DFT results

Calculations on CsKO2 (Imm2) with r²SCAN yield a magnetic moment of 0.00 Bohr magnetons per atom.
With r2SCAN+rVV10, we obtain for RbCuBrCl₂ (No. 140) a magnetic moment of 0.00 Bohr magnetons per atom.